First-principles data

pristine TiN(100) compared to amorphous Si3N4 bearing NH2 (4.3 nm⁻²) and NH (4.3 nm⁻²), initial uptake of (1-ethyl-1,4-cyclohexadiene)(ethylbenzene)ruthenium after the inhibitor butanethiol (100 Pa; a layer with a one-molecule gap in each cell wherever it stays), precursor pressure at the surface 10 Pa by transition-state theory on optB88-vdW//r2SCAN+rVV10 (no better than guessing on published processes) (remark: r2SCAN+rVV10 missed its lab check on sticking probabilities; first steps on ideal surfaces, not a film's selectivity; one patch of a glass that a learned potential made; the limits are for a further step that takes 1 s or no time; the slab has a lower form; this approach missed its lab check on selectivity; uptake on Si3N4 is rough; uptake on TiN(100) may be too low) → lower limit of lg(r_TiN(100)/r_Si3N4) at 150 °C -36.7, lower limit of lg(r_TiN(100)/r_Si3N4) at 250 °C -29.5, lower limit of lg(r_TiN(100)/r_Si3N4) at 350 °C -24.5, upper bound of the log10 uptake-rate ratio of TiN(100) to Si3N4 at 150 °C -30.1, upper bound of the log10 uptake-rate ratio of TiN(100) to Si3N4 at 250 °C -25.6, upper bound of the log10 uptake-rate ratio of TiN(100) to Si3N4 at 350 °C -22.4
oxygen interstitial in melt-quenched amorphous InGaZnO4 (3 K/ps), local structure when q = 0: peroxide unit, one O bound to Ga/Ga at 1.93/1.94 Å, the other to In/Zn at 2.25/2.38 Å by HISS (remark: a learned potential made the glass; not checked against measurements, and a related check on crystals missed; one site in one model) → (2-/0) transition level below the conduction band 1.25 eV, (2-/0) transition level above the valence band 2.25 eV
gas-phase reaction SnMe3I → SnMe3 + I by a collision-limit estimate on ωB97M-V//PBE0-D3(BJ) (remark: not checked against measurements) → log10(k∞,max/s⁻¹) at 200 °C -15.0, log10(k∞,max/s⁻¹) at 300 °C -9.5, log10(k∞,max/s⁻¹) at 400 °C -5.6
amorphous SiO2 surface with an OH density of 4.1 nm⁻², reaction O-H* + AlCl3 → O-AlCl2* + HCl, 1.45 nm² supercell by optB88-vdW//r2SCAN+rVV10 (remark: r2SCAN+rVV10 missed its lab check on barriers; one patch of a glass that a learned potential made; the adsorbed and transition states count from slightly different forms of the surface; the slab has a lower form) → Ea from the adsorbed state 0.73 eV